Simulation summary

According to LDA, a Bi dopant on a Ta site in 3R-tantalum diselenide in R3m (doped with 25% bismuth) has an average DOS within approximately ±0.4 eV of the Fermi level of 0.428 states/eV per atom. At the OFR2 level, OsV in Pm-3m (remark: doubtful: a missing or small moment may come from starting with too little spin, or none) shows an average DOS within approximately ±0.4 eV of the Fermi level of 1.251 states/eV per atom. At the r2SCAN level, a neutral O vacancy defect (6-fold site) in NbSr6O8 in Fm-3m (supercell size: 30 atoms) shows an average DOS within approximately ±0.4 eV of the Fermi level of 0.421 states/eV per atom. According to HSE06, a neutral Ag vacancy defect in SnAg2Au9 in P4/mmm (supercell size: 24 atoms) has an average DOS within approximately ±0.4 eV of the Fermi level of 0.288 states/eV per atom. At the SG4 level, neutral interstitial O in Ga2PtRh3 in P2/m (supercell size: 24 atoms) shows an average DOS within approximately ±0.4 eV of the Fermi level of 0.682 states/eV per atom. According to r2SCAN, a neutral Si vacancy defect (next to 5 Nb, 3 Si and 2 Ta) in Nb4Ta2Si5 in C2/c (supercell size: 44 atoms) has an average DOS within approximately ±0.4 eV of the Fermi level of 0.462 states/eV per atom. At the HSEsol level, Al6Ag in R-3m shows an average DOS within approximately ±0.4 eV of the Fermi level of 0.287 states/eV per atom. At the optPBE-vdW level, an Ir dopant on a Pt site (next to 3 Hf, 1 In and 8 Pt) in InPt4Hf in P2_1/m (1/16 substitution) shows an average DOS within approximately ±0.4 eV of the Fermi level of 0.448 states/eV per atom. According to PBEsol, neutral interstitial C in Hf2Sc2N3 in P-1 (supercell size: 28 atoms) has an average DOS within approximately ±0.4 eV of the Fermi level of 0.278 states/eV per atom. According to AM05, neutral Sn on the Cu site in Sn2CuCo in P-6m2 (supercell size: 32 atoms) has an average DOS within approximately ±0.4 eV of the Fermi level of 0.722 states/eV per atom. According to r2SCAN-L, Cl substituting for C (site 5 of 7) in Ti3TaNb3C7 in R3m (3.57% Cl) (remark: doubtful: the average over energy may be far from the value at the Fermi level itself, and can even change the other way) has an average DOS within approximately ±0.4 eV of the Fermi level of 0.296 states/eV per atom. According to MS-B86bl, an isolated sheet of Mn2NbS6 has an average DOS within approximately ±0.4 eV of the Fermi level of 0.312 states/eV per atom, a spin polarisation of the electronic states near the Fermi level of -62.10 % and a largest single-site spin moment (m_max) of 2.791 Bohr magnetons. According to r2SCAN+rVV10, a Mg dopant on a Ti site in CuMoTiZr in F-43m (1/8 substitution) has an average DOS within approximately ±0.4 eV of the Fermi level of 0.688 states/eV per atom. According to PBEsol, a Pd dopant on an Au site (site 1 of 2) in Sn2CuAu in P-1 (1/6 substitution) has an average DOS within approximately ±0.4 eV of the Fermi level of 0.338 states/eV per atom. According to HSE06, shandite-type Tl2Pd3S2 has an average DOS within approximately ±0.4 eV of the Fermi level of 0.397 states/eV per atom. At the r2SCAN level, a neutral Al vacancy defect (4-fold site) in Al3InZn4Sr2 in P-4m2 (supercell size: 30 atoms) shows an average DOS within approximately ±0.4 eV of the Fermi level of 0.407 states/eV per atom. At the LDA level, a Pd dopant on a Pt site in Al3AuPt2Zr3 in P31m (1/6 substitution) shows an average DOS within approximately ±0.4 eV of the Fermi level of 0.552 states/eV per atom. According to r2SCAN, Mg5AgZn2 in Fmmm has an average DOS within approximately ±0.4 eV of the Fermi level of 0.301 states/eV per atom. At the r2SCAN+SOC level, YLa2Mg in P4mm shows an average DOS within approximately ±0.4 eV of the Fermi level of 1.246 states/eV per atom. At the r2SCAN level, neutral Zn on the Rh site in ZnRh2Hf in P4/mmm (supercell size: 32 atoms) shows an average DOS within approximately ±0.4 eV of the Fermi level of 0.350 states/eV per atom. According to r2SCAN+rVV10, a Ta dopant on a Mn site in Ge2MnSe4 in R-3m (1/4 substitution) has an average DOS within approximately ±0.4 eV of the Fermi level of 0.319 states/eV per atom, a spin polarisation of the electronic states near the Fermi level of 43.21 %, a total magnetic moment per cell of 11.83 Bohr magnetons and a largest single-site spin moment (m_max) of 4.103 Bohr magnetons. At the PBEsol level, Ga3Pt4YLa2 in C222 shows an average DOS within approximately ±0.4 eV of the Fermi level of 0.643 states/eV per atom. At the rVV10 level, ZrHf4S8Te2 in C2/m shows an average DOS within approximately ±0.4 eV of the Fermi level of 0.205 states/eV per atom. At the mBEEF level, neutral Hf on the Sc site in Hf5Sc3N8 in R-3m (supercell size: 32 atoms) shows an average DOS within approximately ±0.4 eV of the Fermi level of 0.262 states/eV per atom. According to PBEsol, MoV2TiSi2 in Pm has an average DOS within approximately ±0.4 eV of the Fermi level of 0.728 states/eV per atom, a Hill-averaged shear modulus GH of 56.05 GPa, an E_VRH of 152.9 GPa, a Poisson's ratio (Voigt–Reuss–Hill average) of 0.364, a speed of sound (longitudinal, polycrystalline) of 6.553 km s⁻¹ and a transverse wave speed cT in a polycrystalline solid of 3.026 km s⁻¹. According to r2SCAN, Zr6AuSn in Pm-3 has an average DOS within approximately ±0.4 eV of the Fermi level of 0.798 states/eV per atom. At the HISS level, a neutral La vacancy defect (14-fold site) in AgLa4Mg3 in P4/mmm (supercell size: 32 atoms) shows an average DOS within approximately ±0.4 eV of the Fermi level of 0.798 states/eV per atom. At the TM level, a Pb dopant on a Pt site in PtCoWTi in Pmmm (1/8 substitution) shows an average DOS within approximately ±0.4 eV of the Fermi level of 0.864 states/eV per atom. At the PBEsol level, neutral Al on the Sc site in Al6ZrSc2 in P6/mmm (supercell size: 54 atoms) shows an average DOS within approximately ±0.4 eV of the Fermi level of 0.386 states/eV per atom. At the PBEsol level, PdPt3Sn8 in Pm-3m (remark: doubtful) shows an average DOS within approximately ±0.4 eV of the Fermi level of 0.423 states/eV per atom. According to HSE06, SrLa2InN in P2/m has an average DOS within approximately ±0.4 eV of the Fermi level of 0.380 states/eV per atom. At the BLYP level, a neutral N vacancy defect (site 2 of 4) in Zr8N7 in C2/m (supercell size: 30 atoms) shows an average DOS within approximately ±0.4 eV of the Fermi level of 0.368 states/eV per atom.